Fm3̄m Li₂Se(110)/F4̄3m GaSb(110) interface by r2SCAN+rVV10 with HSE06 band edges → valence-band edge of Li₂Se above that of GaSb -2.26 eV, conduction-band edge of Li₂Se above that of GaSb 0.804 eV
Si0.65625Ge0.34375/Si0.375Ge0.625 on Si(001) by HSE06 + SOC → conduction-band edge of Si₀.₃₇₅Ge₀.₆₂₅ above that of Si₀.₆₅₆₂₅Ge₀.₃₄₃₇₅ 0.112 eV, valence-band edge of Si₀.₆₅₆₂₅Ge₀.₃₄₃₇₅ above that of Si₀.₃₇₅Ge₀.₆₂₅ -0.295 eV, computed bandgap of Si₀.₆₅₆₂₅Ge₀.₃₄₃₇₅ 0.875 eV, computed bandgap of Si₀.₃₇₅Ge₀.₆₂₅ 0.693 eV
film of Pnma Ni₂Si(001) on Fm3̄m Cu(100), lattice match 4 by r2SCAN+rVV10 → ideal work of separation 3.52 J/m^2, shortest film–substrate distance 2.35 Å, contact potential 0.0268 eV
Zr₂Zn₂Al in I4/mmm by DFT (r2SCAN) → cell volume per atom 17.7 Å3/atom
Fm3̄m MgO(100) with a R3̄m Pt₂Te₃(0001) overlayer by r2SCAN+rVV10 with HSE06 band edges (remark: this method failed a lab check: a barrier's change between two metals on one substrate) → n-type Schottky barrier height 4.61 eV, p-type Schottky barrier height 2.08 eV
film of I4/mmm K₂MgH₄(001) on I4̄ Cu₂ZnSnS₄(100) by r2SCAN+rVV10 → ideal work of separation 0.836 J/m^2, shortest film–substrate distance 1.38 Å, interface dipole Δ -2.69 eV
film of P6₃/mmc GaS(0001) on P4/nmm Ba₂OTe(001) by r2SCAN+rVV10 → ideal work of separation 0.262 J/m^2, shortest film–substrate distance 3.50 Å, interface dipole Δ 0.134 eV
P6₃mc CdS(101̄0)/P4̄2₁m BaS₃(100) interface by r2SCAN+rVV10 with HSE06 band edges → valence-band edge of CdS above that of BaS₃ -0.480 eV, conduction-band edge of CdS above that of BaS₃ -0.740 eV
R-3m NaScO2(10-14) on P63/mmc MoTe2(0001), fit 2 by r2SCAN+rVV10 with HSE06 band edges → valence-band edge of NaScO₂ above that of MoTe₂ -0.914 eV, conduction-band edge of NaScO₂ above that of MoTe₂ 3.66 eV
Pnma PbCl2(101) on P63/mmc MoTe2(0001) by r2SCAN+rVV10 with HSE06 band edges → valence-band edge of PbCl₂ above that of MoTe₂ -2.24 eV, conduction-band edge of PbCl₂ above that of MoTe₂ 0.814 eV
film of Fm3̄m Rb₂S(110) on Pm3̄m TlCl(110) by r2SCAN+rVV10 → ideal work of separation 0.703 J/m^2, shortest film–substrate distance 2.84 Å, interface dipole Δ -1.55 eV
Fd3̄m C(100) with a Pm3̄m LaPb₃(100) overlayer by r2SCAN+rVV10 with HSE06 band edges (remark: this method failed a lab check: a barrier's change between two metals on one substrate) → n-type Schottky barrier height 4.48 eV, p-type Schottky barrier height 0.829 eV
film of Pmc2₁ InGaN₂(110) [wurtzite (10-10)] on Cmcm InPO₄(010) by r2SCAN+rVV10 → ideal work of separation 2.19 J/m^2, shortest film–substrate distance 1.86 Å, interface dipole Δ -3.14 eV
R3̄m Bi₂GeTe₄(0001) with a Fm3̄m Pt(111) overlayer by r2SCAN+rVV10 with HSE06 band edges (remark: this method failed a lab check: a barrier's change between two metals on one substrate) → p-type Schottky barrier height 0.525 eV
Cmcm NiB(010) on P42/mnm MnO2(100) by r2SCAN+rVV10 with HSE06 band edges (remark: this method failed a lab check: a barrier's change between two metals on one substrate) → n-type Schottky barrier height 0.458 eV, p-type Schottky barrier height 1.32 eV
F4̄3m GaSb(110)/F4̄3m SiGe(110) interface by r2SCAN+rVV10 with HSE06 band edges → valence-band edge of GaSb above that of SiGe -0.0372 eV, conduction-band edge of GaSb above that of SiGe -0.431 eV
HfSSe/PtS₂ vdW heterojunction by r2SCAN+rVV10 → interlayer adhesion energy 14.4 meV Å⁻², vdW gap width 3.39 Å, interface dipole Δ -0.00707 eV
Fm-3m TiN(100) on P4/nmm NdSF(001) by r2SCAN+rVV10 with HSE06 band edges (remark: this method failed a lab check: a barrier's change between two metals on one substrate; 4f levels left out) → n-type Schottky barrier height -0.416 eV, p-type Schottky barrier height 2.47 eV
film of Pnma Ni₂Si(100) on Im3̄m Fe(110) by r2SCAN+rVV10 → ideal work of separation 4.22 J/m^2, shortest film–substrate distance 2.26 Å, contact potential -0.187 eV
film of Pnnm CuSe₂(001) on Cmcm CaTi₂O₄(010), lattice match 3 by r2SCAN+rVV10 → ideal work of separation 2.34 J/m^2, shortest film–substrate distance 2.39 Å, contact potential 1.22 eV
film of Fm3̄m KI(110) on Ia3̄ Lu₂O₃(110) by r2SCAN+rVV10 → ideal work of separation 0.533 J/m^2, shortest film–substrate distance 2.53 Å, interface dipole Δ 0.0827 eV
Fm-3m Rb2PtCl6(111) on P63/mmc MoTe2(0001) by r2SCAN+rVV10 → ideal work of separation 0.274 J/m^2, shortest film–substrate distance 3.79 Å, interface dipole Δ -0.0102 eV
film of Pm3̄m ScAl₃(110) on Cmcm CaTi₂O₄(010), lattice match 3 by r2SCAN+rVV10 → ideal work of separation 2.02 J/m^2, shortest film–substrate distance 1.79 Å, contact potential 0.187 eV
Fm-3m LiF(100) on I-4 Cu2ZnSnS4(001), fit 2 by r2SCAN+rVV10 → ideal work of separation 0.406 J/m^2, shortest film–substrate distance 2.05 Å, interface dipole Δ -1.01 eV
Pm-3m ScPt(110) on F-43m YPtSb(110) by r2SCAN+rVV10 → shortest film–substrate distance 2.70 Å, interface dipole Δ -0.0624 eV
P6/mmm TaB2(0001) on P63/mcm Zr5Si3(0001) by r2SCAN+rVV10 → ideal work of separation 4.56 J/m^2, shortest film–substrate distance 2.65 Å, contact potential 0.885 eV
Ag contact on ZnTe(110) by r2SCAN with HSE06 band edges (remark: this method failed a lab check: a barrier's change between two contacts on one III–V crystal; this method failed a lab check: a barrier's change between two nitrides or other such compounds on Si or Ge) → n-type Schottky barrier height 1.30 eV, p-type Schottky barrier height 0.655 eV
Fm-3m TaC(100) on I4/mmm Ca2ZnN2(001) by r2SCAN+rVV10 → shortest film–substrate distance 1.98 Å, interface dipole Δ 2.07 eV
Pm-3m MgPd(110) on R3m MoS2(0001) by r2SCAN+rVV10 with HSE06 band edges (remark: this method failed a lab check: a barrier's change between two metals on one substrate) → n-type Schottky barrier height 0.493 eV, p-type Schottky barrier height 0.918 eV
P6₃/mmc K₃Bi(0001)/Fm3̄m Cs₂PtCl₆(111) interface by r2SCAN+rVV10 with HSE06 band edges → valence-band edge of K₃Bi above that of Cs₂PtCl₆ 2.40 eV, conduction-band edge of K₃Bi above that of Cs₂PtCl₆ -0.589 eV
MoSeTe/InSe vdW heterojunction by r2SCAN+rVV10 → interlayer adhesion energy 14.1 meV Å⁻², vdW gap width 3.75 Å, interface dipole Δ -0.0780 eV
film of P3̄m1 SiTe₂(0001) on Pm3̄n V₃Ge(111) by r2SCAN+rVV10 → ideal work of separation 3.08 J/m^2, shortest film–substrate distance 2.67 Å, contact potential 1.30 eV